Relaxed structures from a DFT study of interstitial O near the interface of orthorhombic Hf0.5Zr0.5O2(100) on amorphous SiO2

They can include metastable forms and reference structures, such as a clean host or a free molecule. Learned potentials proposed many of the starting structures, and made any amorphous part.

A periodic cell (Hf25O175Si37Zr25, charge +1, net moment 1 μB), relaxed in r2SCAN:
262
Lattice="11.3069 0 0 0.0483 11.343 0 0 0 25.8547" pbc="T T T"
O 9.68 7.998 0.016
O 11.174 10.278 0.044
O 6.723 1.084 0.149
O 2.869 6.014 0.139
O 4.949 7.662 0.238
O 9.299 1.889 0.283
O 0.34 6.786 0.308
O 7.264 8.848 0.269
O 4.871 4.119 0.397
O 2.434 10.92 0.366
Zr 2.42 1.841 0.947
Zr 9.11 4.129 0.935
Hf 1.094 4.976 0.914
Hf 3.56 9.306 1.04
Zr 11.293 8.609 1.19
Hf 5.912 2.784 1.349
Zr 4.639 5.845 1.276
Zr 6.828 10.709 1.256
Hf 10.46 0.615 1.429
Hf 8.228 7.406 1.404
O 8.792 10.743 1.746
O 4.254 1.601 1.778
O 10.917 3.702 1.818
O 6.587 6.203 1.862
O 1.868 8.452 1.87
O 7.687 3.334 2.425
O 2.028 3.421 2.434
O 5.327 10.095 2.4
O 0.932 1.099 2.461
O 3.204 5.596 2.65
O 8.894 5.62 2.587
O 9.911 7.938 2.565
O 6.489 1.033 2.736
O 4.164 7.93 2.67
O 11.041 10.242 2.689
O 0.7 6.149 2.939
O 5.287 4.036 3.005
O 7.488 8.666 2.989
O 3.013 10.739 3.027
O 9.786 1.631 3.105
Zr 4.602 0.52 3.611
Zr 0.264 2.866 3.598
Zr 7.056 5.129 3.643
Zr 2.42 7.338 3.604
Zr 9.267 9.713 3.717
Hf 7.949 1.829 4.005
Hf 3.428 4.09 4.002
Hf 10.304 6.322 4.006
Hf 5.651 8.6 3.962
Hf 1.262 10.895 3.974
O 3.489 1.998 4.452
O 10.328 4.258 4.504
O 5.827 6.539 4.494
O 1.257 8.807 4.505
O 8.089 11.118 4.528
O 0.515 1.295 5.032
O 5.069 10.348 5.034
O 7.294 3.571 5.064
O 2.758 5.827 5.118
O 9.578 8.111 5.067
O 1.674 3.575 5.218
O 8.461 5.853 5.232
O 6.171 1.317 5.326
O 3.955 8.089 5.291
O 10.718 10.394 5.267
O 9.171 2.032 5.745
O 4.686 4.266 5.719
O 0.179 6.54 5.727
O 6.967 8.83 5.692
O 2.484 11.086 5.725
Zr 2.303 1.818 6.268
Zr 9.13 4.096 6.271
Zr 4.57 6.352 6.284
Zr 0.091 8.65 6.268
Zr 6.851 10.909 6.282
Hf 10.377 0.647 6.593
Hf 5.865 2.896 6.65
Hf 1.366 5.155 6.64
Hf 8.138 7.46 6.592
Hf 3.654 9.684 6.619
O 1.951 8.545 7.142
O 4.14 1.78 7.185
O 10.954 3.996 7.15
O 6.422 6.29 7.178
O 8.682 10.848 7.17
O 0.836 1.134 7.606
O 7.637 3.461 7.73
O 3.138 5.666 7.695
O 9.898 7.985 7.653
O 5.405 10.245 7.673
O 8.803 5.717 7.841
O 11.049 10.237 7.822
O 1.969 3.397 7.904
O 4.324 7.959 7.936
O 6.53 1.181 7.963
O 9.767 1.765 8.378
O 5.258 4.04 8.435
O 0.776 6.282 8.364
O 7.512 8.592 8.373
O 3.063 10.798 8.384
Zr 4.729 0.65 8.936
Zr 7.001 5.242 8.865
Zr 2.511 7.462 8.912
Zr 9.22 9.773 8.879
Zr 0.168 2.906 8.952
Hf 1.208 10.87 9.147
Hf 10.248 6.454 9.174
Hf 7.956 1.954 9.311
Hf 3.381 4.015 9.287
Hf 5.699 8.743 9.346
O 1.189 8.806 9.665
O 10.315 4.398 9.767
O 3.441 1.927 9.886
O 5.98 6.67 9.997
O 8.289 11.33 9.973
O 0.589 1.238 10.129
O 9.573 8.175 10.243
O 2.797 5.822 10.261
O 5.154 10.492 10.276
O 7.304 3.76 10.444
O 8.459 5.997 10.417
O 10.7 10.405 10.359
O 6.189 1.526 10.609
O 1.589 3.588 10.628
O 3.913 8.184 10.562
O 9.245 2.276 11.019
O 4.524 4.073 11.038
O 7.074 9.066 11.039
O 11.279 6.588 11.057
O 2.278 10.926 11.143
Zr 4.513 6.231 11.415
Zr 2.161 1.684 11.502
Zr 9.122 4.308 11.486
Zr 0.092 8.694 11.458
Hf 9.989 0.477 11.64
Zr 6.724 11.094 11.696
Hf 8.182 7.542 11.751
Hf 6.042 3.16 12.025
Hf 1.298 5.44 11.994
O 1.829 8.262 12.212
Hf 3.323 9.584 12.217
O 0.219 1.58 12.608
O 10.896 4.16 12.564
O 8.429 11.292 12.616
O 5.852 5.266 12.731
O 5.159 7.882 12.769
O 3.147 5.931 12.87
O 9.669 8.27 12.886
O 10.889 10.363 12.913
O 3.468 1.263 12.999
O 8.488 5.882 12.985
O 5.103 10.554 13.052
O 6.032 1.465 13.161
O 7.923 3.543 13.193
O 6.406 8.006 13.171
O 1.879 3.338 13.302
Si 0.249 2.964 13.417
Si 4.75 0.653 13.788
O 1.04 6.066 13.806
Si 10.22 9.353 14.012
O 4.455 3.692 14.05
O 2.647 9.887 14.082
Si 8.078 4.859 14.21
Si 5.284 5.149 14.292
Si 2.598 6.228 14.535
Si 2.908 3.503 14.63
O 0.209 8.814 14.776
O 11.021 2.821 14.874
O 4.356 6.255 14.897
O 6.698 5.005 15.06
O 9.047 9.612 15.095
Si 1.783 9.043 15.168
O 4.727 0.721 15.419
O 2.443 4.804 15.395
O 9.198 5.02 15.352
O 2.409 7.594 15.371
O 2.721 2.234 15.59
O 0.235 0.415 15.933
Si 10.988 1.898 16.196
Si 4.017 1.775 16.461
O 9.526 7.431 16.48
O 9.431 1.742 16.566
Si 9.134 9.002 16.625
O 1.691 9.749 16.642
O 4.907 3.136 16.657
Si 9.509 5.837 16.735
Si 0.435 10.637 17.118
O 0.487 2.728 17.318
O 10.871 5.201 17.323
O 10.346 9.811 17.344
O 7.396 3.048 17.389
O 7.706 9.171 17.403
Si 5.942 3.548 17.839
Si 8.666 2.221 17.901
O 8.441 5.539 17.886
O 3.619 1.301 17.957
Si 11.081 3.865 18.224
O 5.957 5.119 18.237
O 0.651 0.129 18.482
O 8.2 0.908 18.7
O 9.688 3.173 18.74
Si 7.276 5.791 18.95
Si 7.048 8.903 18.891
O 5.526 2.653 19.118
O 5.449 9.053 19.217
O 7.309 7.361 19.25
Si 4.207 1.776 19.421
O 0.706 4.232 19.464
O 1.306 6.86 19.699
O 0.668 9.383 19.893
O 7.803 9.922 19.889
Si 8.477 0.013 20.012
Si 0.323 10.945 19.967
O 4.652 0.457 20.205
O 10.08 11.138 20.266
O 7.494 5.048 20.371
Si 1.193 5.412 20.422
O 3.278 2.627 20.458
Si 1.557 8.227 20.536
O 3.108 8.686 20.487
Si 4.712 8.769 20.655
O 2.662 5.1 20.982
O 1.07 0.395 21.113
O 5.106 4.341 21.202
O 7.935 0.834 21.265
O 5.244 7.41 21.361
Si 3.596 3.895 21.458
Si 6.62 4.6 21.659
O 0.188 5.537 21.69
Si 4.695 0.113 21.79
O 5.108 9.892 21.766
O 0.968 8.011 22.041
O 7.255 3.236 22.224
Si 7.234 1.646 22.428
O 3.277 0.344 22.471
Si 1.706 0.623 22.565
O 5.738 1.058 22.587
O 6.549 5.734 22.822
Si 0.429 6.681 22.814
Si 5.513 6.982 22.9
O 1.426 2.116 23.136
O 3.417 3.668 23.06
O 4.131 6.656 23.668
O 10.386 6.805 23.686
O 1.179 10.918 23.673
O 8.1 1.398 23.782
O 1.621 6.291 23.82
O 6.221 8.175 23.768
Si 2.523 2.84 24.126
Si 2.849 6.959 24.643
O 3.317 1.731 24.98
O 2.693 8.489 25.148
Si 5.894 8.673 25.249
Si 7.927 1.914 25.273
Si 10.184 6.458 25.266
Si 1.122 11.105 25.258
O 1.866 3.585 25.471
O 10.68 4.806 25.507
O 7.436 3.418 25.634
O 5.22 10.105 25.614
O 0.585 1.233 25.786
O 8.636 5.91 25.821

A periodic cell (Hf25O175Si37Zr25, charge +2), relaxed in HSE06:
262
Lattice="11.3069 0 0 0.0483 11.343 0 0 0 25.8547" pbc="T T T"
O 9.694 7.975 0.024
O 2.885 5.999 0.134
O 11.199 10.251 0.06
O 6.742 1.073 0.173
O 4.97 7.652 0.247
O 9.312 1.88 0.287
O 0.353 6.771 0.312
O 7.278 8.844 0.283
O 4.904 4.128 0.411
O 2.451 10.913 0.37
Zr 2.425 1.817 0.945
Zr 9.126 4.114 0.938
Hf 1.106 4.961 0.916
Hf 3.571 9.289 1.036
Zr 11.301 8.581 1.192
Zr 4.649 5.84 1.274
Zr 6.835 10.697 1.263
Hf 10.466 0.59 1.426
Hf 5.924 2.776 1.355
Hf 8.236 7.387 1.405
O 4.253 1.61 1.795
O 10.922 3.714 1.841
O 8.792 10.733 1.764
O 6.586 6.201 1.885
O 1.871 8.454 1.885
O 7.695 3.327 2.432
O 2.028 3.398 2.444
O 5.342 10.086 2.41
O 0.931 1.086 2.46
O 3.214 5.584 2.644
O 8.892 5.606 2.595
O 9.916 7.926 2.564
O 6.49 1.02 2.742
O 4.166 7.92 2.675
O 11.041 10.22 2.69
O 0.715 6.16 2.944
O 5.302 4.034 3.015
O 7.504 8.655 3.001
O 3.027 10.748 3.031
O 9.802 1.626 3.101
Zr 4.607 0.506 3.598
Zr 0.266 2.844 3.59
Zr 7.059 5.112 3.636
Zr 2.422 7.319 3.589
Zr 9.27 9.694 3.707
Hf 7.96 1.811 4
Hf 3.435 4.071 3.991
Hf 10.309 6.304 4
Hf 5.66 8.581 3.959
Hf 1.27 10.877 3.964
O 3.521 1.986 4.47
O 10.351 4.249 4.517
O 5.848 6.527 4.513
O 1.286 8.794 4.519
O 8.114 11.102 4.538
O 0.532 1.276 5.024
O 5.086 10.337 5.026
O 7.313 3.558 5.061
O 2.772 5.813 5.114
O 9.591 8.094 5.062
O 1.69 3.55 5.219
O 8.47 5.837 5.23
O 6.196 1.299 5.33
O 3.975 8.07 5.296
O 10.731 10.368 5.258
O 9.191 2.027 5.738
O 4.699 4.264 5.722
O 0.193 6.535 5.722
O 6.982 8.825 5.709
O 2.499 11.084 5.721
Zr 0.103 8.628 6.243
Zr 2.322 1.796 6.251
Zr 9.135 4.075 6.253
Zr 4.576 6.33 6.265
Zr 6.855 10.889 6.265
Hf 10.393 0.627 6.565
Hf 5.869 2.875 6.635
Hf 1.377 5.135 6.626
Hf 8.144 7.434 6.574
Hf 3.666 9.671 6.602
O 4.146 1.77 7.189
O 10.956 3.991 7.154
O 6.415 6.301 7.19
O 1.951 8.553 7.154
O 8.683 10.84 7.176
O 0.844 1.129 7.587
O 9.892 7.982 7.641
O 7.635 3.447 7.721
O 3.148 5.664 7.699
O 5.41 10.23 7.651
O 8.796 5.696 7.815
O 11.064 10.222 7.803
O 1.976 3.393 7.91
O 4.317 7.962 7.939
O 6.522 1.159 7.96
O 0.787 6.291 8.335
O 9.779 1.742 8.364
O 5.268 4.025 8.438
O 7.525 8.578 8.45
O 3.087 10.798 8.378
Zr 6.98 5.233 8.841
Zr 9.245 9.774 8.842
Zr 4.733 0.616 8.916
Zr 0.175 2.871 8.911
Zr 2.506 7.458 8.883
Hf 10.252 6.431 9.118
Hf 1.226 10.85 9.129
Hf 7.96 1.907 9.278
Hf 3.406 4.009 9.283
Hf 5.689 8.693 9.339
O 1.216 8.801 9.683
O 10.37 4.39 9.762
O 3.487 1.933 9.882
O 5.891 6.607 9.992
O 8.296 11.274 9.982
O 0.609 1.22 10.101
O 9.586 8.17 10.226
O 5.267 10.471 10.241
O 2.76 5.821 10.277
O 10.717 10.391 10.34
O 7.32 3.739 10.399
O 8.461 5.967 10.357
O 6.218 1.512 10.619
O 1.598 3.556 10.618
O 3.893 8.185 10.553
O 9.248 2.258 10.977
O 11.294 6.59 10.989
O 4.5 4.112 11.08
O 2.351 10.94 11.12
O 6.983 8.94 11.304
Zr 9.121 4.275 11.424
Zr 0.102 8.694 11.445
Zr 2.19 1.635 11.468
Zr 4.431 6.315 11.45
Hf 9.996 0.469 11.613
Hf 8.291 7.53 11.677
Zr 6.722 11.075 11.728
Hf 1.229 5.316 11.838
Hf 6.057 3.162 11.938
O 1.787 8.33 12.285
Hf 3.334 9.565 12.294
O 10.865 4.061 12.499
O 0.283 1.55 12.582
O 8.426 11.322 12.603
O 5.869 5.39 12.679
O 2.942 5.917 12.915
O 8.52 5.898 12.941
O 4.727 7.897 12.875
O 9.716 8.265 12.873
O 10.868 10.371 12.891
O 3.467 1.373 12.998
O 7.936 3.572 13.136
O 5.088 10.636 13.073
O 6.02 1.544 13.166
Si 0.251 2.921 13.405
O 1.84 3.432 13.356
O 0.654 6.068 13.647
Si 4.734 0.746 13.789
Si 10.205 9.373 13.997
O 4.431 3.924 14.139
O 5.344 7.713 14.121
O 2.638 10.002 14.118
Si 8.156 4.864 14.166
Si 5.408 5.24 14.228
Si 2.072 6.31 14.334
Si 2.879 3.704 14.648
O 10.972 2.759 14.838
O 4.705 6.626 14.794
O 0.193 8.89 14.794
O 6.774 5.01 15.015
O 9.021 9.596 15.074
O 2.358 7.631 15.163
Si 1.764 9.128 15.152
O 9.244 5.031 15.33
O 2.435 5.071 15.337
O 4.669 0.832 15.412
O 2.729 2.459 15.628
O 0.259 0.41 15.955
Si 10.978 1.883 16.195
Si 4.007 1.899 16.467
O 9.532 7.432 16.457
O 9.432 1.722 16.585
Si 9.13 8.998 16.612
O 4.946 3.214 16.676
Si 9.523 5.843 16.729
O 1.693 9.726 16.664
Si 0.434 10.627 17.138
O 0.482 2.75 17.281
O 10.886 5.213 17.314
O 10.342 9.806 17.323
O 7.416 3.049 17.425
O 7.709 9.159 17.398
O 3.596 1.394 17.944
Si 8.686 2.219 17.925
Si 5.973 3.568 17.877
O 8.458 5.546 17.879
Si 11.096 3.875 18.215
O 5.992 5.141 18.259
O 0.638 0.12 18.497
O 8.234 0.917 18.735
O 9.713 3.184 18.736
Si 7.06 8.899 18.892
Si 7.316 5.802 18.97
O 5.528 2.668 19.134
O 5.458 9.014 19.204
O 7.363 7.369 19.265
Si 4.197 1.805 19.42
O 0.731 4.232 19.446
O 1.312 6.846 19.692
O 0.705 9.373 19.882
O 7.785 9.937 19.884
Si 8.493 0.003 20.035
Si 0.33 10.923 19.985
O 4.613 0.46 20.17
O 10.086 11.076 20.281
O 7.514 5.051 20.386
Si 1.208 5.403 20.422
O 3.287 2.645 20.473
Si 1.571 8.207 20.533
O 3.124 8.646 20.485
Si 4.723 8.752 20.647
O 2.678 5.104 20.983
O 1.062 0.381 21.13
O 5.12 4.345 21.237
O 7.981 0.83 21.292
O 5.27 7.413 21.373
Si 3.608 3.905 21.477
Si 6.64 4.603 21.676
O 0.206 5.522 21.69
O 5.109 9.899 21.73
Si 4.689 0.115 21.755
O 0.964 7.997 22.029
O 7.274 3.234 22.227
Si 7.243 1.645 22.427
O 3.284 0.34 22.462
O 5.743 1.061 22.533
Si 1.713 0.607 22.574
O 6.574 5.74 22.833
Si 0.44 6.669 22.811
Si 5.536 6.984 22.909
O 3.402 3.666 23.071
O 1.43 2.093 23.155
O 4.156 6.658 23.678
O 10.402 6.778 23.692
O 1.2 10.896 23.683
O 8.08 1.389 23.795
O 1.639 6.303 23.815
O 6.235 8.18 23.778
Si 2.524 2.824 24.135
Si 2.868 6.95 24.644
O 3.324 1.726 24.995
O 2.716 8.474 25.164
Si 7.936 1.903 25.285
Si 10.199 6.439 25.272
Si 5.912 8.665 25.26
Si 1.137 11.084 25.264
O 1.87 3.558 25.489
O 10.69 4.792 25.524
O 5.239 10.093 25.637
O 7.453 3.404 25.656
O 0.594 1.206 25.795
O 8.655 5.89 25.839

A periodic cell (Hf25O175Si37Zr25, charge +1, net moment 1 μB), relaxed in HSE06:
262
Lattice="11.3069 0 0 0.0483 11.343 0 0 0 25.8547" pbc="T T T"
O 9.696 7.971 0.014
O 11.211 10.245 0.048
O 6.752 1.056 0.175
O 2.883 5.987 0.159
O 4.955 7.639 0.229
O 9.318 1.88 0.285
O 0.349 6.764 0.319
O 7.271 8.828 0.258
O 4.901 4.119 0.421
O 2.466 10.911 0.363
Zr 2.429 1.824 0.935
Hf 1.098 4.956 0.936
Zr 9.124 4.111 0.953
Hf 3.563 9.272 1.037
Zr 11.304 8.58 1.191
Zr 4.654 5.834 1.289
Zr 6.842 10.678 1.27
Hf 10.473 0.591 1.429
Hf 5.926 2.771 1.37
Hf 8.237 7.385 1.403
O 4.251 1.601 1.785
O 10.92 3.701 1.846
O 8.798 10.732 1.752
O 6.592 6.199 1.885
O 1.868 8.449 1.891
O 7.702 3.319 2.441
O 2.032 3.397 2.444
O 5.341 10.082 2.411
O 0.942 1.083 2.453
O 8.895 5.603 2.597
O 9.919 7.921 2.56
O 3.23 5.581 2.667
O 4.17 7.913 2.661
O 11.042 10.22 2.684
O 6.488 1.016 2.75
O 0.722 6.143 2.942
O 5.311 4.027 3.019
O 7.503 8.673 2.972
O 3.03 10.738 3.029
O 9.806 1.617 3.105
Zr 4.604 0.497 3.603
Zr 0.272 2.838 3.605
Zr 2.433 7.317 3.606
Zr 7.069 5.106 3.652
Zr 9.278 9.688 3.712
Hf 7.963 1.806 4.018
Hf 3.445 4.069 4.015
Hf 10.32 6.294 4.012
Hf 5.665 8.583 3.96
Hf 1.271 10.872 3.969
O 3.539 1.982 4.479
O 10.365 4.242 4.525
O 5.861 6.53 4.508
O 1.274 8.79 4.506
O 8.122 11.097 4.537
O 0.539 1.271 5.019
O 5.092 10.339 5.036
O 7.32 3.555 5.065
O 2.778 5.81 5.125
O 9.594 8.089 5.058
O 1.705 3.538 5.236
O 8.485 5.822 5.236
O 3.971 8.076 5.266
O 10.733 10.371 5.257
O 6.217 1.292 5.356
O 9.198 2.028 5.749
O 4.71 4.261 5.723
O 0.209 6.529 5.717
O 6.987 8.819 5.682
O 2.51 11.082 5.712
Zr 0.097 8.625 6.248
Zr 2.336 1.784 6.269
Zr 9.131 4.077 6.285
Zr 4.591 6.341 6.275
Zr 6.874 10.881 6.283
Hf 10.388 0.627 6.581
Hf 1.383 5.128 6.645
Hf 8.138 7.426 6.596
Hf 3.688 9.674 6.607
Hf 5.875 2.878 6.664
O 1.961 8.569 7.124
O 4.148 1.765 7.229
O 10.968 3.98 7.167
O 6.426 6.267 7.194
O 8.692 10.856 7.182
O 0.84 1.135 7.573
O 9.91 7.959 7.638
O 7.639 3.442 7.719
O 3.159 5.66 7.699
O 5.431 10.238 7.684
O 8.801 5.686 7.848
O 11.052 10.215 7.793
O 2.011 3.392 7.949
O 4.334 7.95 7.867
O 6.53 1.161 7.988
O 0.777 6.264 8.335
O 7.545 8.575 8.346
O 9.797 1.76 8.412
O 5.263 4.004 8.439
O 3.097 10.834 8.365
Zr 2.516 7.449 8.84
Zr 0.195 2.885 8.928
Zr 6.983 5.224 8.911
Zr 9.253 9.745 8.859
Zr 4.761 0.626 8.961
Hf 1.233 10.832 9.106
Hf 10.245 6.436 9.17
Hf 7.958 1.914 9.322
Hf 3.436 4.027 9.339
Hf 5.723 8.701 9.329
O 1.206 8.768 9.611
O 10.347 4.365 9.828
O 3.6 1.99 10.048
O 5.888 6.641 9.992
O 8.325 11.271 9.984
O 0.7 1.238 10.066
O 9.663 8.185 10.225
O 2.737 5.829 10.265
O 5.144 10.447 10.306
O 10.746 10.404 10.332
O 7.327 3.697 10.377
O 8.448 5.999 10.393
O 3.869 8.187 10.43
O 6.221 1.435 10.614
O 1.634 3.545 10.644
O 0.037 6.569 11.021
O 7.067 8.966 10.973
O 9.177 2.199 11.116
O 4.725 4.381 11.065
O 2.224 10.839 11.064
Zr 9.057 4.25 11.443
Zr 4.358 6.407 11.414
Zr 0.215 8.7 11.427
Zr 2.174 1.541 11.505
Hf 9.975 0.392 11.648
Zr 6.77 10.965 11.69
Hf 8.356 7.617 11.804
Hf 1.21 5.248 11.866
Hf 5.87 2.982 12.058
O 1.913 8.276 12.231
Hf 3.406 9.605 12.256
O 10.835 3.986 12.535
O 0.252 1.472 12.556
O 8.477 11.088 12.612
O 3.477 0.758 12.901
O 2.997 5.803 12.853
O 8.609 5.815 12.858
O 4.743 7.801 12.883
O 9.958 8.172 12.881
O 10.998 10.324 12.916
O 6.071 1.231 13.117
O 7.414 3.754 13.147
O 5.277 10.319 13.146
O 1.852 3.213 13.282
Si 0.235 2.829 13.409
O 4.441 3.275 13.494
O 7.32 8.142 13.468
Si 4.813 0.435 13.793
O 0.789 5.819 13.787
Si 5.941 7.556 13.949
Si 7.627 5.163 13.982
O 6.169 5.914 13.971
Si 10.394 9.284 14.02
O 2.801 9.802 14.153
Si 2.264 6.07 14.345
Si 3.128 3.432 14.383
O 10.953 2.591 14.839
O 0.377 8.719 14.783
O 9.256 9.596 15.121
O 2.886 4.818 15.165
O 2.562 7.396 15.179
Si 1.945 8.903 15.164
O 4.763 0.635 15.404
O 8.355 5.172 15.407
O 2.833 2.269 15.465
O 5.398 8.097 15.45
O 0.366 0.27 15.996
Si 11.01 1.718 16.204
Si 4.083 1.778 16.367
O 9.493 7.356 16.421
O 6.13 7.482 16.364
O 5.008 3.119 16.508
O 9.466 1.498 16.619
Si 9.249 5.782 16.646
Si 9.254 8.95 16.634
O 1.855 9.543 16.663
O 10.598 4.91 16.86
Si 0.613 10.463 17.146
O 0.47 2.64 17.285
O 7.447 3.038 17.263
O 10.534 9.626 17.373
O 7.865 9.21 17.462
Si 5.995 3.553 17.72
Si 8.63 2.131 17.849
O 3.667 1.339 17.868
Si 10.96 3.828 18.034
O 6.033 5.127 18.116
O 8.547 5.569 18.062
O 0.936 11.272 18.509
O 7.991 0.938 18.71
O 9.655 3.086 18.67
Si 7.08 8.926 18.893
O 5.527 2.724 19.019
Si 7.259 5.807 18.974
O 0.521 4.456 19.21
O 5.471 9.099 19.198
Si 4.238 1.809 19.333
O 7.268 7.378 19.258
O 1.272 6.931 19.678
O 7.807 9.936 19.932
Si 8.438 0.051 19.983
Si 0.312 10.943 19.967
O 10.07 11.284 19.982
O 4.715 0.516 20.144
O 0.517 9.371 20.132
Si 1.102 5.453 20.31
O 3.265 2.615 20.36
O 7.4 5.057 20.386
O 3.075 8.745 20.401
Si 1.547 8.244 20.585
Si 4.682 8.806 20.606
O 2.559 5.026 20.823
O 0.952 0.436 21.148
O 5.022 4.346 21.194
O 8.021 0.847 21.301
O 5.176 7.449 21.346
Si 3.511 3.875 21.384
O 0.165 5.53 21.635
Si 4.677 0.156 21.726
Si 6.532 4.596 21.665
O 5.036 9.929 21.724
O 1.1 7.918 22.111
O 7.188 3.236 22.214
O 3.246 0.439 22.36
Si 7.237 1.648 22.425
Si 1.672 0.636 22.561
O 5.752 1.032 22.551
O 6.469 5.744 22.808
Si 0.458 6.602 22.822
Si 5.458 7.009 22.88
O 3.3 3.659 22.984
O 1.352 2.1 23.173
O 4.087 6.673 23.653
O 10.412 6.75 23.688
O 1.238 10.892 23.675
O 8.084 1.424 23.79
O 6.183 8.188 23.75
O 1.613 6.181 23.86
Si 2.477 2.836 24.115
Si 2.825 6.919 24.66
O 3.302 1.74 24.956
O 2.662 8.445 25.172
Si 5.896 8.657 25.248
Si 7.936 1.902 25.293
Si 10.199 6.43 25.274
Si 1.152 11.079 25.259
O 1.86 3.564 25.487
O 10.685 4.784 25.535
O 5.227 10.083 25.638
O 7.447 3.398 25.671
O 0.602 1.199 25.789
O 8.654 5.885 25.837
